Computed values

Calculations on O-deficient site (V_O) with 2 F added, close to the monoclinic HfO₂(001)/a-SiO₂ interface (2.0 Å deep in a-SiO₂, measured from interface 1) with r²SCAN (remark: one site in one model; a nearby site is lower; a lower state of another sort isn't counted; not checked against measurements) yield a binding energy (positive if bound) relative to 2 separate atoms of interstitial F 4.7 Å into the amorphous SiO2 (Fermi level at the CBM of monoclinic HfO2) of 2.26 eV.